Al2 As1 In3 Sb4 (space group C2, No. 5) / HSE / average volume per atom 31.1 Å³ per atom
C12 Mg7 Re1 (space group Cm, No. 8), far pair / HISS (remark: doubtful) / cell spin magnetic moment 0.500 μ_B / largest local spin magnetic moment μ_spin 0.344 μ_B
Ge1 Te1, Br dopant on a Te site (Br_Te) (2-fold site) in a sheet, 1 in 16 / r²SCAN (remark: doubtful: it includes the strain energy of another functional's geometry) / substitution energy 0.01 eV
Mg4AuZn3 (space group R-3m), (10-10) surface, 6.6 Å film / HSE / calculated bandgap energy 0.00 eV
Zr3Ir2RhAl3 (space group P-62m), (10-10) surface, 12.2 Å film / r²SCAN / workfunction 4.03 eV
Sc2Ag2SnS6 (space group C2/m), (010) surface, 16.7 Å film / HSE / calculated bandgap energy 1.58 eV
Mg2 Nb2 O7(110) surface (space group C2/m, No. 12), 15.5 Å film / r²SCAN / VBM depth below vacuum 7.56 eV
Ca1 Ga1 Hf1 Ir1 (space group F-43m, No. 216) / r²SCAN / bulk modulus B 134 GPa
In2 Pd1 Sc1 (space group Cmcm, No. 63) / MACE-MPA-0 (machine-learned potential) (remark: without LO-TO splitting) / ω_max(Γ) 174 1/cm
Mg1 Pd2 Zr1(110) surface (space group Fm-3m, No. 225), 9.2 Å film / mBEEF / workfunction 4.02 eV
Al1 Co2 Tb2(100) surface (space group Immm, No. 71), 6.0 Å film / GGA-PBEsol / workfunction 3.36 eV
Au3 Cu1 Pd2 Sn6(110) surface (space group C2/m, No. 12), 12.3 Å film / vdW-DF3-opt2 / workfunction 4.60 eV
Bi2 F8 Ni1, neutral F vacancy (V_F) (next to 1 Ni) in a sheet, 33-atom cell / BEEF-vdW (remark: doubtful) / VBM depth below vacuum 5.80 eV
Al5 P1 Sb4 (space group R3m, No. 160) / GGA-PBEsol (remark: doubtful: the gap is so narrow that the bands may be inverted) / reciprocal of the direction-averaged inverse hole effective mass 0.196 m0
Al5 Nb3 (space group P4/mmm, No. 123) / HSE / density of states within about 0.4 eV of the Fermi energy 0.344 states/eV per atom
Cs1 K1 O2 (space group C2/c, No. 15), neutral K vacancy (V_K), 32-atom cell, from the pure elements / SevenNet-0+D3(BJ) (machine-learned potential) (remark: doubtful: the cell's symmetry or starting geometry may have kept it from a lower structure) / E_form 1.51 eV